Simulation summary

| crystal | space group | functional | absorption cross section per particle volume (C$_{abs}$/V) for a small sphere immersed in water, 400 to 700 nm [μm²/μm³] | absorption cross section per particle volume (C$_{abs}$/V) for a small sphere immersed in water, 700 to 1350 nm [μm²/μm³] |
|---|---|---|---|---|
| cubic TaFe$_4$Sn | F$\bar{4}$3m, cubic | r2SCAN meta-GGA | 12 | 3.4 |
| NdRu₄P₁₂ skutterudite | - | r2SCAN meta-GGA | 5.3 | 1.6 |
| orthorhombic Hf$_6$Rh$_5$Zn | Immm, orthorhombic | r2SCAN meta-GGA | 20 | 5.7 |
| orthorhombic LuRuB$_4$ | Pbam, orthorhombic | r2SCAN meta-GGA | 11 | 5.8 |
| hexagonal ScTa$_2$B$_6$ | P6/mmm, hexagonal | r2SCAN meta-GGA | 16 | 5.9 |
| tetragonal SrRhPdGe$_2$ | I$\bar{4}$m2, tetragonal | r2SCAN meta-GGA | 22 | 8.7 |
| monoclinic Mg$_2$TiNbN$_4$ | P2/m, monoclinic | r2SCAN meta-GGA | 6.9 | 14 |
| rhombohedral PtAuBi$_6$ | R$\bar{3}$, rhombohedral | r2SCAN+rVV10 | 11 | 2.5 |
| monoclinic La$_6$P$_3$TeSe$_2$ | C2/m, monoclinic | r2SCAN+rVV10 | 8.0 | 21 |
| hexagonal ScMgAl | P6$_3$/mmc, hexagonal | r2SCAN meta-GGA | 14 | 4.3 |
| Sr2NiRuZn6 | R-3m | r2SCAN meta-GGA | 20 | 7.6 |
| monoclinic Y$_5$ScAs$_6$ | C2/m, monoclinic | r2SCAN meta-GGA | 12 | 3.7 |